- a-SiO$_{2}$ with a surface OH coverage of 4.1 per nm², H2O adsorbed on a full inhibitor layer of (dimethylamino)trimethylsilane (bound by SiMe3(NMe2) + H* → SiC3H9* + C2H7N; 2.8 per nm²), supercell area of 1.45 nm²: transition-state theory on r²SCAN+rVV10 (remark: this method missed its lab check on layers' densities and losses; one patch of a glass that a learned potential made; the slab has a lower form) Arrhenius E$_{des}$ for intact molecular desorption at 250 °C 0.47 eV, log10(A$_{des}$ / s⁻¹) for molecular desorption at 250 °C 15.3, common logarithm of k$_{des}$ in s⁻¹ for the molecularly adsorbed species leaving intact at 150 °C 9.7, common logarithm of k$_{des}$ in s⁻¹ for the molecularly adsorbed species leaving intact at 250 °C 10.8, common logarithm of k$_{des}$ in s⁻¹ for the molecularly adsorbed species leaving intact at 350 °C 11.5, common logarithm of k$_{des}$ in s⁻¹ for the molecularly adsorbed species leaving intact at 450 °C 12.0
- bare Ru(0001), (cyclopentadienyl)tris(dimethylamido)hafnium adsorbed, 1.01 nm² cell: transition-state theory on optB88-vdW//r²SCAN+rVV10 (remark: not checked against measurements; crowded by its periodic images) Arrhenius E$_{des}$ for intact molecular desorption at 250 °C 2.65 eV, common logarithm of k$_{des}$ in s⁻¹ for the molecularly adsorbed species leaving intact at 150 °C -7.8, common logarithm of k$_{des}$ in s⁻¹ for the molecularly adsorbed species leaving intact at 250 °C -1.7, common logarithm of k$_{des}$ in s⁻¹ for the molecularly adsorbed species leaving intact at 350 °C 2.3, common logarithm of k$_{des}$ in s⁻¹ for the molecularly adsorbed species leaving intact at 450 °C 5.3